Simulation summary

[r2SCAN meta-GGA] (010)-oriented GaAlS3 surface in No. 62, thickness t = 5.3 Å: ionization potential (IP) = 6.67 eV
[DFT (PBEsol)] stannic sulfide, O_{S} defect in a sheet, 1/24 substitution: ionization potential (IP) = 6.68 eV